DFT results

Task: estimate the SG4 result for Y2C3N6 in P-1.
Answer: calculated widest band gap in the vicinity of the Fermi level 2.426 eV and calculated ε(lowest unoccupied) − ε(highest occupied) 2.426 eV

Task: estimate the r²SCAN result for the (11-20) surface of BeCd4SSe4 in R3m (4.1 Å film).
Answer: IP 6.21 eV

Task: estimate the PET-MAD-S 1.6 (machine-learned potential) result for a HfTa$_{2}$Ge$_{2}$(1 0 0) slab in P4/mbm (6.9 Å thick).
Answer: surface energy per unit area 2.34 J m⁻²

Task: estimate the PBEsol result for the Si$_{\mathrm{O}}$ defect in nickel oxide (NiO) in R$\bar{3}$m (1-in-32 replacement).
Answer: net spin magnetisation per cell 0.000 μB and maximum site-projected spin moment 1.319 μB

Q: What does r²SCAN give for the Zr$_{\mathrm{Pd}}$ defect in L12 PdCu$_{3}$ (1-in-8 replacement)?
A: The ΔE$_{sub}$ is 0.61 eV.

Q: What does PBEsol give for the N$_{\mathrm{C}}$ defect in Nb$_{2}$AuC in P6$_{3}$/mmc (1-in-8 replacement)?
A: The density of states within about 0.4 eV of the Fermi energy is 0.514 states/eV per atom.

Q: What does PBEsol give for the Zn$_{\mathrm{Cu}}$ defect in CaCu$_{2}$O$_{4}$ in I4$_{1}$/a (1-in-8 replacement)?
A: The net spin magnetisation per cell is 0.998 μB and the maximum site-projected spin moment is 0.153 μB.

Task: estimate the DD-PBE0 result for the neutral Se$_{\mathrm{i}}$ defect in ordered Mg$_{0.2}$Zn$_{0.8}$Se in I$\bar{4}$ (cell size N$_{atoms}$ = 30).
Answer: calculated widest band gap in the vicinity of the Fermi level 2.533 eV and calculated ε(lowest unoccupied) − ε(highest occupied) 2.533 eV

Q: What does HSEsol give for Ba$_{2}$Sr$_{2}$SeTe$_{3}$ in Cmmm (remark: doubtful: it includes the strain energy of another functional's geometry)?
A: The excess enthalpy over a mechanical mixture of Cmmm Ba$_{4}$SeTe$_{3}$ and Cmmm Sr$_{4}$SeTe$_{3}$ is 14.82 meV per atom.

Q: What does r²SCAN give for a (1 1 0) slab of barium zincate (BaZnO$_{2}$) in Pna2$_{1}$ (9.6 Å thick)?
A: The surface energy per unit area is 0.69 J m⁻².

Q: What does GAM give for a CoPdZn$_{2}$(1 1 0) slab in P4/mmm (8.2 Å thick) (remark: doubtful: it includes the strain energy of another functional's geometry)?
A: The surface energy per unit area is 1.34 J m⁻².

Q: What does BEEF-vdW give for a neutral Ir vacancy in ZrIrRhIn in I-4m2 (32-atom cell, from the pure elements) (remark: doubtful: it includes the strain energy of another functional's geometry)?
A: The defect formation energy is 1.78 eV.